Simulation summary

According to r2SCAN meta-GGA, hexagonal yttrium heptatantalate (space group P-6c2, No. 188) has a total (electronic + ionic) dielectric constant of 38.6.

According to r2SCAN meta-GGA, YS2 (space group P21/c) has a total (electronic + ionic) dielectric constant of 21.0.